Calculated properties

1. CdPbP2 in I-42d, on the lattice of CdGeP2: HSE06 hybrid DFT calculated minimum direct energy gap 0.744 eV
2. Zn2PCl2 in C2/m: DFT-LDA calculated E_gap 2.21 eV
3. Rh3CuAl2 in P4/mmm: MACE-MPA-0 (machine-learned potential) Hill-averaged shear modulus G_H 96.49 GPa, modulus of elasticity (Hill average) 247.5 GPa, single-crystal elastic constant C11 290.8 GPa, single-crystal elastic constant C12 139.6 GPa, single-crystal elastic constant C13 142.6 GPa, single-crystal elastic constant C33 274.9 GPa
4. CSi3 in P-6m2, (0001)-plane biaxial strain: +1.5%: r2SCAN meta-GGA atomic volume 15.2 Å³/atom
5. Ba2MgAl7 in P-4m2: OFR2 atomic volume 23.8 Å³/atom
6. Au2Cu2SnBi in I4mm: MS1 DOS within ~0.2 eV of E_F 0.301 states/eV per atom
7. AuCd-type MoPt: rVV10 atomic volume 15.9 Å³/atom
8. LiBiOSe in P4/nmm: r2SCAN meta-GGA cell length a 3.974 Å, lattice constant c 9.003 Å, crystal density 7.263 g/cm³, average nearest-neighbour interatomic distance 2.435 Å, minimum distance from O to its nearest neighbors 2.335 Å, longest O–neighbour distance in the first coordination sphere 2.335 Å
9. Ta2Ti3C2N3 in P3m1: HSE06 hybrid DFT calculated E_gap 0.00 eV
10. SrCaAuAl in Amm2: DFT (PBEsol) DOS within ~0.2 eV of E_F 0.845 states/eV per atom, average electron speed at the Fermi level 4.009 10⁵ m/s, Hill-averaged shear modulus G_H 12.93 GPa, modulus of elasticity (Hill average) 34.49 GPa, ħω_p (directional average) 4.121 eV, ⟨ρλ⟩ (orientational average) 14.43 10⁻¹⁶ Ω m²
11. hexagonal BaBr2 in P-62m, +3% uniaxial strain along [1-100]: r2SCAN meta-GGA (remark: without LO-TO splitting) highest optical phonon frequency at Γ 137 cm^-1
12. Sr2ScTaO6 in R-3: r2SCAN meta-GGA atomic volume 13.1 Å³/atom
13. alpha-PbO2-type MgF2: DFT (PBEsol) total energy with respect to the rutile-type structure 7.35 meV atom⁻¹
14. Sr2SnPbSi in Pm: r2SCAN meta-GGA lowest zone-center optical phonon frequency (negative if imaginary) 52.66 cm^-1
15. Rh5Pt in Cmmm: DFT (PBEsol) (remark: without LO-TO splitting) highest optical phonon frequency at Γ 236 cm^-1
16. B4N2PAs in P3m1, shear strain of +0.75% between the [11-20] and [0001] directions: GFN1-xTB (tight binding) calculated minimum direct energy gap 0.316 eV
17. BaRh2GaAs in I4mm, (100)-plane biaxial strain: -1%: SevenNet-0 (machine-learned potential) (remark: without LO-TO splitting) highest optical phonon frequency at Γ 225 cm^-1
18. TaNi2As2 in P-3m1: PET-OMat-S (machine-learned potential) Hill-averaged shear modulus G_H 27.63 GPa, modulus of elasticity (Hill average) 78.18 GPa, single-crystal elastic constant C11 251.9 GPa, single-crystal elastic constant C12 146.7 GPa, single-crystal elastic constant C13 94.41 GPa, single-crystal elastic constant C33 217.1 GPa
19. HgPb2ZnTe4 in C2/m, on the lattice of HgSn2ZnTe4: r2SCAN meta-GGA average nearest-neighbour interatomic distance 2.956 Å, average nearest-neighbor distance at the 6-coordinate Pb site 3.176 Å
20. ZrNb3N4 in Pm-3m: r2SCAN meta-GGA atomic volume 11.0 Å³/atom
21. HfTe2 in R-3m: optB88-vdW atomic volume 32.1 Å³/atom
22. Hf2Ni2GaSb in I-42d: r2SCAN meta-GGA formation energy from the elements -0.72 eV/atom
23. LiNbO3-type ZnGeO3 in R3c: r2SCANh (remark: doubtful: it includes the strain energy of another functional's geometry) relative energy vs. the R-3 polymorph 64.10 meV atom⁻¹
24. RbKTl2Br3Cl in Pm: r2SCAN meta-GGA highest zone-center phonon frequency of the computed cell 123.4 cm^-1, E_mix (ref. RbKTl2Cl4 and RbKTl2Br4, both P2/m) 3.955 meV atom⁻¹